At the r2SCAN with half a core hole level, an O atom (of a hydroxyl; neighbours Zn at 1.99 Å (which has 4 O), Zn at 2.03 Å (4 O), Zn at 2.12 Å (6 O); H at 0.986 Å; 0.99 Å from the defect) at interstitial H (charge +1; as a hydroxyl; nearest metals Zn at 2.3 Å, Zn at 2.4 Å, In at 2.5 Å, Zn at 2.5 Å and Zn at 2.6 Å) in amorphous In-Zn-O with In:Zn = 1:2 (remark: such values missed their lab check; a learned potential made the glass) shows a change in oxygen K-edge X-ray absorption onset energy from that of the same atom without the defect of 2.19 eV and a shift of the intensity-weighted mean energy of the O K-edge absorption vs. the same atom with the defect absent of 1.58 eV.